First-principles data

Mg₄HfTiO₈ (space group C2/m, #12) by MACE-MPA-0 (machine-learned potential) → bulk modulus 151 GPa